Computed values

| Crystal | Symmetry | System | Theory | Work function [eV] |
|---|---|---|---|---|
| RuSbTe | Pnma | (011) surface | r2SCAN meta-GGA | 4.7 |